{"formula": "hexagonal V2WB6(10-10) surface", "sg": "P6/mmm", "case": "4.5-Å-thick slab", "xc": "r²SCAN", "mean distance to the nearest neighbour [Å]": 1.918, "distance between the film's outermost nuclei [Å]": 3.092, "shortest distance between two atoms [Å]": 1.732}
{"formula": "tetragonal bismuth oxytelluride (Bi2O2Te)", "sg": "I4/mmm", "case": "Sb atom occupying a Bi lattice site, dopant: Sb, 10%", "xc": "HSE06", "lattice constant a [Å]": 3.957, "lattice constant c [Å]": 12.82, "mean distance from the doped site to its 4 nearest neighbours [Å]": 2.128, "change in volume per atom [%]": -0.067}
{"formula": "Ir5Co7", "sg": "Pmm2", "case": "neutral Ir vacancy (site 1 of 5), 48-atom cell", "xc": "GGA-PBEsol", "density of states within about 0.4 eV of the Fermi level [states/eV per atom]": 1.199, "spin polarisation near the Fermi level [%]": -12.55, "net spin moment of the cell [μB]": 47.92, "largest spin moment on one atom [μB]": 1.860}
{"formula": "orthorhombic BaPtAl2(001) surface", "sg": "Cmcm", "case": "11.0-Å-thick slab", "xc": "r²SCAN", "density of states within about 0.2 eV of the Fermi level [states/eV per atom]": 0.564}
{"formula": "orthorhombic Sr2Ag3InBi4", "sg": "C222", "case": "Mg atom occupying an Ag lattice site (4-fold site), substituted fraction x = 1/9", "xc": "r²SCAN", "density of states within about 0.4 eV of the Fermi level [states/eV per atom]": 0.256}
{"formula": "CaZn3Ge2", "sg": "C2/m", "case": "(100) surface, 14.4 Å film", "xc": "r2SCAN+rVV10", "density of states within about 0.2 eV of the Fermi level [states/eV per atom]": 0.311}
{"formula": "orthorhombic Na2YbCdSb2", "sg": "Pmc2_1", "xc": "GGA-PBEsol", "remark": "doubtful", "lattice constant b [Å]": 9.129, "lattice constant c [Å]": 7.621}
{"formula": "monoclinic La2I5(001) surface", "sg": "P2_1/m", "case": "14.7-Å-thick slab", "xc": "GGA-PBEsol", "density of states within about 0.2 eV of the Fermi level [states/eV per atom]": 0.546}
{"formula": "monoclinic CaV2O5", "sg": "P2_1/m", "case": "Ba atom occupying a Ca lattice site, substituted fraction x = 1/4", "xc": "GGA-PBEsol", "remark": "doubtful: it relaxed to a cell whose proportions differ from the given one's by over 8%", "net spin moment of the cell [μB]": 0.000, "largest spin moment on one atom [μB]": 0.695}
{"formula": "Zr3Mn3Ge2Si", "sg": "P-62m", "xc": "MACE-MPA-0 (machine-learned potential)", "elastic constant C44 [GPa]": 102.3, "Poisson's ratio (Hill average)": 0.277, "longitudinal speed of sound in a polycrystal [km/s]": 5.449, "transverse speed of sound in a polycrystal [km/s]": 3.026, "elastic Debye temperature [K]": 396.9}
{"formula": "RhAuGa3", "sg": "C2/m", "case": "(110) surface, 8.7 Å film", "xc": "GGA-PBEsol", "work function [eV]": 4.7}
{"formula": "rhombohedral LaRh2CoGa4", "sg": "R-3m", "case": "neutral vacancy on the Rh sublattice, 32 atoms per supercell, pure elements as reference", "xc": "MACE-MPA-0 (machine-learned potential)", "formation energy [eV]": 1.6}